DFT results

## LuPd2Au2 [C2/m]
HISS results
remark: doubtful: it includes the strain energy of another functional's geometry
energy of mixing from LuPd4 and LuAu4 in the I4/m structure: -38.05 meV/atom